DFT results

According to HSE06, Cu2HgIn2S5 (space group No. 8) has a calculated energy band gap of 0.8 eV. According to r²SCAN, BaNiIr2 (space group No. 160) has an elongation of the Wulff shape of 1, a Wulff shape flatness of 1.52, a Wulff area ratio A_{hkl}/A_total for the dominant form of 26 %, a weighted surface energy of the Wulff shape of 1.351 J m-2, a formation energy E_f of 5 nm NPs of 0.040 eV/atom and a Wadell sphericity of the Wulff polyhedron of 0.93. At the r²SCANh level, Al7AsTe16O44 (space group P1) shows a calculated direct band gap of 3.75 eV, a calculated E_g (with SOC) of 3.65 eV, a ρ of 5.07 g/cm3 and a formation energy with respect to competing phases of 21 meV per atom. At the PBEsol against the same mixture relaxed again level, Ruddlesden-Popper Sr2IrO4 (compare: mixture) shows a formation energy with respect to competing phases (PBEsol) of 5 meV per atom. At the r²SCAN level, BaSr4Ca11O16(301) (space group No. 139) shows a specific surface energy of 0.9 J m-2. At the r²SCAN level, YTiO3F (space group C2/m) shows an E_form of -3.7 eV/atom. At the r²SCAN with the RPA's correction level, Au2Zn (space group No. 139) shows a mean energy of a vacancy set including the random-phase approximation correction of 0.66 eV. At the r²SCANh level, Ag4CdGe2S7 (space group No. 9) shows a calculated direct band gap of 1.90 eV, a ρ of 4.78 g/cm3 and a formation energy with respect to competing phases of 4 meV per atom. At the the study of a defect (r²SCAN, along one configuration coordinate) level, a Cu substitutional on Y (CuY) in M'-YTaO4 (space group No. 13) shows a full width at half maximum of the defect emission at 300 K of 0.58 eV and a Huang-Rhys factor of the defect of 9.9. At the HSE06 level, Cu2SiSeS2 (space group No. 44) shows a calculated direct band gap of 1.34 eV. According to r²SCAN, LaPd2Zn2 (space group No. 139) has an E_surf for the lowest-energy termination of the most easily formed face of 1.01 J m-2. At the r²SCAN+U+rVV10 level, TiV2O4 (space group Fd-3m) shows a modulus of elasticity in shear of 66 GPa and a Young's modulus of 178 GPa. At the HSE06 level, AuScS2 (space group No. 166) shows a calculated energy band gap of 2.1 eV. At the HSEsol level, Mg16Te8SeS7 (space group No. 82) shows an E_form of -1.3 eV/atom. According to r²SCAN, a Si interstitial defect (Si_i) in Zr3GeN2 (space group No. 194) (remark: with the framework broken) has an E_b of one added Si atom of -1.13 eV. At the r²SCAN+rVV10 level, CuI3 (space group No. 2) shows a modulus of elasticity in shear of 9 GPa and a Young's modulus of 23 GPa. At the r²SCAN level, Co2RuSn(110) (space group No. 225) shows a workfunction of 4.8 eV. At the the study of doping limits (r²SCAN, against HSE06's band edges) level, NaCaBN2 (space group No. 62) shows a p-type pinning energy relative to the VBM of 1.30 eV, a CBM energy minus n-type Fermi-level pinning energy of 0.25 eV and a higher of the two doping limits, each measured into the gap from its band edge of 1.30 eV. According to r²SCAN+rVV10, Pd3P2S8 (space group P-3m1) has an E_form of -0.4 eV/atom. According to HSE06, BaCe2EuO6 (space group No. 31) (remark: the magnetic order is undecided) has a net spin moment of 0.7 Bohr magnetons per atom. According to r²SCAN, Zr5AlSn3(10-10) (space group No. 193) has a workfunction of 4.3 eV. According to r²SCAN, Er2GaAl3 (space group R-3m) (remark: 4f levels left out) has a calculated energy band gap of 0.0 eV. According to r²SCAN, averaged at 300 K, over all directions, Ra3GeO5 (space group No. 140) has a direction-averaged hole mass of 1.24 m0. According to r²SCAN, MnPt2 (space group I41/amd) has a bulk elastic modulus of 206 GPa. According to r²SCAN, HoGaO3 (space group Pnma) has a cell volume per atom of 11 Å3/atom. At the r²SCAN level, Zr9Mo4B(30-31) (space group No. 194) shows a specific surface energy of 2.1 J m-2. At the r²SCAN+rVV10, against HSE06's band edges level, As on Se's site in Mg4Se3S (space group R3m) shows an ionisation energy of the defect's deepest level with respect to the closer band edge of 1.63 eV, a defect donor level below the conduction band edge of 3.08 eV, a defect acceptor level above the valence band edge of 1.63 eV, a classical carrier capture barrier ΔE_b of 0.92 eV and a photon energy at the acceptor emission maximum of 1.47 eV. According to r²SCAN, antiperovskite Mg3AsN has a cell volume per atom of 15 Å3/atom. At the r²SCAN level, a Br interstitial defect (Br_i) in Ta3SiC2 (space group No. 194) (remark: with the framework broken) shows an E_b of one added Br atom of -3.97 eV. Experiment gives ZnO0.5S0.5 (alloy) a band gap of 2.6 eV (films by pulsed laser deposition and ALD). At the r²SCANh level, Zn2OS (space group No. 122) shows a calculated energy band gap of 2.4 eV. At the r²SCAN level, Ta5W4 (space group No. 139) shows a modulus of elasticity in shear of 73 GPa and a Young's modulus of 200 GPa. Experimentally, ZnSnP2 (I-42d) has an electronic permittivity of 8.08 (chalcopyrite, 300 K). According to r²SCAN, chalcopyrite ZnSnP2 (space group No. 122) has an ε_elec from r2SCAN of 10.56.